Calculated properties

Crystal & Case & Method & Remark & ¹⁷O C_Q [MHz] & Electric field gradient asymmetry parameter \\
\hline
glassy InGaZnO₄ & O atom (bonded to 2 In, 1 Ga and 1 Zn; 3.01 Å from the defect) at an O vacancy holding two H (charge 0; as two H on metals; the missing O was bonded to 2 In, 1 Ga and 1 Zn; nearest metals Ga at 2.1 Å, In at 2.2 Å, Zn at 2.3 Å, In at 2.5 Å and Zn at 3.2 Å) & r2SCAN meta-GGA & such values missed their lab check; a learned potential made the glass; the sign means little, as η is near 1 & -1.80 & 0.92 \\